First-principles data

Calculations on the Nᵢ-Ti_Hf associate in monoclinic HfO₂ (P2₁/c, no. 14) (net spin 0 μB at charge -1 and 1 μB at charge -2, in a metastable form at charge -2) with DD-r2SCAN (remark: one charge is never the lowest (negative U)) yield a (-2/-1) CTL above the VBM of 4.53 eV and a (-2/-1) CTL below the CBM of 2.05 eV. With r²SCAN, we obtain for substitutional vanadium on the gallium site in ZB GaAs (in its lowest form at each charge) (remark: one charge would lose its carrier to a band) a (-1/0) CTL above the VBM of 1.16 eV, a linear pressure coefficient of ε(0/-1) − E_VBM of 13 meV/GPa and a d[EC − ε(0/-1)]/dP of 98 meV/GPa.